* the gas-phase dissociative ionization e⁻ + W(CO)3(N2) → W(CO)2(N2) + CO⁺ + 2 e⁻: PBE0-D3(BJ)//ωB97X-D3(BJ) (remark: not checked against measurements) thermochemical threshold at 0 K 16.58 eV
* gas-phase ion-pair dissociation e⁻ + PtBr₂(CO)₂ → PtBr(CO)₂⁺ + Br⁻ + e⁻: B2GP-PLYP-D3(BJ)//ωB97X-D3(BJ) (remark: not checked against measurements) thermochemical threshold at 0 K 8.01 eV
* reaction TaH₂F₂(g) + e⁻ → TaH₂F⁻(g) + F(g): r2SCAN-D4//ωB97X-D3(BJ) (remark: not checked against measurements; a ground state's spin is unsure) thermochemical threshold at 0 K 5.97 eV
* gas-phase dissociative electron attachment e⁻ + Al(OMe)2 → Al(OMe) + OCH3⁻: CCSD(T)//ωB97X-D3(BJ) (remark: not checked against measurements) thermochemical threshold at 0 K 1.19 eV
* the gas-phase dissociative electron attachment e⁻ + La(NH2)3 → La(NH2)2⁻ + NH2: B2GP-PLYP-D3(BJ)//ωB97X-D3(BJ) (remark: not checked against measurements) thermochemical threshold at 0 K 3.34 eV
* gas-phase dissociative ionization e⁻ + Bi(NMe2)2 → Bi(NMe2) + NMe2⁺ + 2 e⁻: PBE0-D3(BJ)//ωB97X-D3(BJ) (remark: not checked against measurements; a ground state's spin is unsure; the ion is taken intact, though it has a lower isomer) thermochemical threshold at 0 K 10.06 eV
* gas-phase dissociative attachment (e + W(CO)₂(NO) → CO + W(CO)(NO)⁻): B2GP-PLYP-D3(BJ)//ωB97X-D3(BJ) (remark: not checked against measurements; spin-contaminated) thermochemical threshold at 0 K 0.41 eV
* gas-phase dissociative ionization e⁻ + InMe2(acac) → InMe2 + acac⁺ (rearranged) + 2 e⁻, acac: acetylacetonato: B2GP-PLYP-D3(BJ)//ωB97X-D3(BJ) (remark: not checked against measurements) thermochemical threshold at 0 K 12.55 eV
* the gas-phase dissociative electron attachment e⁻ + ScCl3(AsH3) → ScCl3⁻ + AsH3: r2SCAN-D4//ωB97X-D3(BJ) (remark: not checked against measurements) thermochemical threshold at 0 K -1.06 eV
* polar dissociation of an isolated SnH₂(OH₂) molecule to SnH₂⁻ and H₂O⁺ by electron impact: ωB97M-V//ωB97X-D3(BJ) (remark: not checked against measurements) thermochemical threshold at 0 K 11.82 eV
* gas-phase electron-impact dissociative ionization e + HfCl₂(NH₂)₂ → HfCl(NH₂)₂⁺ + Cl + 2e: CCSD(T)//ωB97X-D3(BJ) (remark: not checked against measurements) thermochemical threshold at 0 K 11.82 eV
* H⁻ production by DEA to gas-phase CHFBrI with CFBrI as the neutral fragment: B2GP-PLYP-D3(BJ)//ωB97X-D3(BJ) (remark: not checked against measurements) thermochemical threshold at 0 K 3.46 eV
* gas-phase dipolar dissociation e⁻ + BH → B⁺ + H⁻ + e⁻: PBE0-D3(BJ)//ωB97X-D3(BJ) (remark: not checked against measurements) thermochemical threshold at 0 K 11.41 eV
* gas-phase dissociative ionization e⁻ + MoO2(NMe2) → MoO2 + NMe2⁺ + 2 e⁻: r2SCAN-D4//ωB97X-D3(BJ) (remark: not checked against measurements; a ground state's spin is unsure; the ion is taken intact, though it has a lower isomer) thermochemical threshold at 0 K 12.39 eV
* dissociative electron attachment to gas-phase Cu(O₂CH)₂ forming O₂CH⁻ and Cu(O₂CH): ωB97M-V//ωB97X-D3(BJ) (remark: not checked against measurements) thermochemical threshold at 0 K 0.04 eV
* the gas-phase dissociative ionization e⁻ + SiMeCl → SiCl⁺ + CH3 + 2 e⁻: r2SCAN-D4//ωB97X-D3(BJ) (remark: not checked against measurements) thermochemical threshold at 0 K 10.37 eV
* gas-phase dissociative ionization e⁻ + TiMeCl2 → TiMeCl⁺ + Cl + 2 e⁻: ωB97M-V//ωB97X-D3(BJ) (remark: not checked against measurements) thermochemical threshold at 0 K 12.08 eV
* the gas-phase dissociative electron attachment e⁻ + RhOBr2 → RhOBr + Br⁻: r2SCAN-D4//ωB97X-D3(BJ) (remark: not checked against measurements) thermochemical threshold at 0 K -0.54 eV
* gas-phase dissociative ionization e⁻ + Cu(acac)(CNMe) → Cu(CNMe) + acac⁺ (rearranged) + 2 e⁻, CNMe: methyl isocyanide, acac: acetylacetonato: PBE0-D3(BJ)//ωB97X-D3(BJ) (remark: not checked against measurements) thermochemical threshold at 0 K 12.72 eV
* the gas-phase dissociative electron attachment e⁻ + Rh(SiH3)(CO)3 → Rh(CO)3⁻ + SiH3: PBE0-D3(BJ)//ωB97X-D3(BJ) (remark: not checked against measurements) thermochemical threshold at 0 K 0.47 eV
* gas-phase dissociative electron attachment e⁻ + Htriaz → (CH3)2CHNHNNC(CH3)2 + H⁻, parent molecule: 1,3-diisopropyltriazene: PBE0-D3(BJ)//ωB97X-D3(BJ) (remark: not checked against measurements) thermochemical threshold at 0 K 2.49 eV
* O⁻ production by DEA to gas-phase ScOF with ScF as the neutral fragment: PBE0-D3(BJ)//ωB97X-D3(BJ) (remark: not checked against measurements) thermochemical threshold at 0 K 5.26 eV
* gas-phase ion-pair dissociation e⁻ + SnCl₃(OSiH₃) → SnCl₂(OSiH₃)⁺ + Cl⁻ + e⁻: ωB97M-V//ωB97X-D3(BJ) (remark: not checked against measurements) thermochemical threshold at 0 K 8.45 eV
* the gas-phase dissociative electron attachment e⁻ + TaHCl3 → TaCl3 + H⁻: CCSD(T)//ωB97X-D3(BJ) (remark: not checked against measurements; a ground state's spin is unsure) thermochemical threshold at 0 K 2.07 eV